Calculated properties

NaLaTi$_{2}$O$_{6}$ (Fm$\bar{3}$m) (fixed NaLaHf$_{2}$O$_{6}$ cell) was studied in r²SCAN, where its calculated direct band gap equals 1.891 eV.